silanol-terminated SiO₂ (α-cristobalite, (101) face) with 4.9 single ≡Si–OH sites per nm², C atom (in C10H12HfLaO3; bonded to H, 2 C and La; one of 10 alike) of the adsorbed product of the step Hf-O-H* + LaCp3 → Hf-O-La(C5H5)2* + CpH (earlier: HfCl4 binds at O-H and loses Cl as HCl, then H2O replaces the grafted group's Cl with OH, releasing HCl (three times)), surface concentration Γ = 0.61 nm⁻² by PBEsol ΔSCF on r2SCAN+rVV10 geometries (remark: its lab check passed, but had no case like this; the product may have lower forms; less sure, as electrons probably drifted into a level that the hole pulls down) => core-level C 1s binding energy (from the vacuum level of the adsorbate-free surface, calibrated to one measured line) 289.78 eV
bare Ru(0001), C atom (bonded to 2 H, C and S) of intact adsorbed BuSH, coverage 0.99 per nm² by PBEsol ΔSCF on r2SCAN+rVV10 geometries (remark: its lab check passed, but had no case like this; at best metastable, as a reacted form is lower) => core-level C 1s binding energy (from the Fermi level, calibrated to one measured line) 284.90 eV
bare Si(100), with buckled dimers (p(2×2)), C atom (in C2H5; bonded to 3 H and C) of reacted GaEt3 (split into C4H10Ga (on Si) and C2H5 (on Si)), coverage 0.85 per nm² by PBEsol ΔSCF on r2SCAN+rVV10 geometries (remark: its lab check passed, but had no case like this; other products may be lower) => core-level C 1s binding energy (from the vacuum level of the adsorbate-free surface, calibrated to one measured line) 289.69 eV
pristine Mo(110), C atom (bonded to 2 H and 2 C; one of 2 alike) of intact adsorbed BuOH, surface concentration Γ = 0.89 nm⁻² by r2SCAN ΔSCF on r2SCAN+rVV10 geometries (remark: its lab check passed, but had no case like this) => core-level C 1s binding energy (from the Fermi level, calibrated to one measured line) 285.18 eV